Within r²SCAN+rVV10, cubic Co₂MnSi (110)/cubic LaMg (110) is found to have a work of separation W_sep of 2.55 J/m^2, a closest atomic contact across the interface of 2.60 Å and a V_CPD of 1.40 eV.
AlP/GaP on GaAs₀.₈₁₂₅P₀.₁₈₇₅(001) was studied in HSE06+SOC, where its conduction band offset of GaP with respect to AlP equals 0.375 eV, its valence band offset of AlP with respect to GaP equals -0.620 eV, its calculated energy gap of AlP equals 1.96 eV and its calculated energy gap of GaP equals 1.72 eV. In experiments on the interface of AlP with GaP (zincblende), the valence band offset is 0.55 eV (GaP's edge is the higher).
Within r²SCAN+rVV10 with HSE06 band edges, I41/amd BaCu2O2(001) on F-43m BN(100) is found to have a valence band offset of BaCu₂O₂ with respect to BN of -0.191 eV and a conduction band offset of BaCu₂O₂ with respect to BN of -3.40 eV.
Pm-3m SrTiO3(110) on R-3c LaAlO3(10-14) was studied in r²SCAN+rVV10 with HSE06 band edges, where its valence band offset of SrTiO₃ with respect to LaAlO₃ equals 0.0499 eV and its conduction band offset of SrTiO₃ with respect to LaAlO₃ equals -1.86 eV. Experimentally, the interface of SrTiO3 with LaAlO3 has a valence band offset of 0.35 eV (SrTiO3's edge is the higher, LaAlO3 film grown by molecular beam epitaxy on SrTiO3, core-level photoemission).
Within r²SCAN+rVV10, tetragonal W₅Si₃ (110)/trigonal HfTe₂ (0001) is found to have a work of separation W_sep of 1.05 J/m^2, a closest atomic contact across the interface of 2.77 Å and a V_CPD of -0.207 eV.
Within r²SCAN+rVV10, P-3m1 Rb2PtC2(10-10) on R-3m Sb2Te3(0001) is found to have a work of separation W_sep of 0.364 J/m^2, a closest atomic contact across the interface of 3.66 Å and an interfacial dipole of -2.53 eV.
tetragonal LaCuOSe (100)/hexagonal MoSe₂ (0001) was studied in r²SCAN+rVV10, where its work of separation W_sep equals 0.445 J/m^2, its closest atomic contact across the interface equals 3.27 Å and its interfacial dipole equals -0.411 eV.
Within r²SCAN+rVV10, tetragonal Sr₃Ti₂O₇ (001)/cubic GaAs (100) is found to have a work of separation W_sep of 1.13 J/m^2, a closest atomic contact across the interface of 1.89 Å and an interfacial dipole of -2.92 eV.
amorphous Sc0.8Nb0.2O1.7 on GaN was studied in dielectric-dependent PBE0 (remark: a learned potential made the glass), where its calculated band gap of the dielectric equals 5.57 eV.
Within r²SCAN, Rh₇Ir₂ (P3̄1m) is found to have a volume of 13.8 A^3/atom.
Within r²SCAN+rVV10 with HSE06 band edges, rhombohedral MgTiO₃ (0001)/trigonal MgBr₂ (0001) is found to have a valence band offset of MgTiO₃ with respect to MgBr₂ of 0.397 eV and a conduction band offset of MgTiO₃ with respect to MgBr₂ of 0.204 eV.
Within r²SCAN+rVV10, P21/c MoO2(10-1) on I4/mcm Nb5Si3(101) is found to have a work of separation W_sep of 3.19 J/m^2, a closest atomic contact across the interface of 2.02 Å and a V_CPD of 2.36 eV.